DFT results

According to r²SCAN+rVV10, an antiparallel bilayer of H-WTe2 on GaS with its upper layer shifted 5/12 of the cell's long diagonal from AbbA AcA stacking (sites lettered from the bottom, anions in capitals, strained to a common lattice, AbbA BaB is at 1/3) (remark: not checked against measurements) has a total energy relative to the AbbA BaB-stacked bilayer of 9.68 meV per unit cell, a vertical separation between the closest atomic planes of neighboring layers of 3.470 Å and a Δφ (electrostatic potential in vacuum, above minus below) of -11.6 mV.